Calculated properties

formula & symmetry & theory & result \\
\hline
orthorhombic YAuSe2 (yttrium gold selenide) & Ama2 & r2SCAN & electron effective mass 0.35 m0 \\
triclinic CuMnO3 (copper manganese oxide) & P-1 & r2SCAN+U & nearest-neighbour Mn–O distance 1.87 Å; nearest-neighbour Cu–O distance 1.90 Å \\
orthorhombic Ag3In intermetallic & Pmm2 & r2SCAN & reflectance at 450 nm 70 %; reflectance at 550 nm 78 %; reflectance at 633 nm 80 %; reflectance at 650 nm 81 % \\
tetragonal Y2MgPt3Si4 (yttrium magnesium platinum silicide) & P-4m2 & r2SCAN & rigidity modulus 56.3 GPa; E-modulus 149 GPa; Poisson's ratio ν 0.32; theoretical density 8.49 g/cm3; inverse volume compressibility 139 GPa; elastic anisotropy index Aᵁ 0.33 \\